[r²SCAN+rVV10] GaN (wurtzite), Cr content 8.33% of cation sites, zero stress, single Ga₄₄Cr₄N₄₈ SQS, monodomain state (remark: the gap is narrow, which makes responses unsure): clamped-ion piezoelectric constant e33 = -0.88 C/m², internal-strain part of the piezoelectric constant e33 = 1.72 C/m², clamped-ion elastic constant C33 = 450 GPa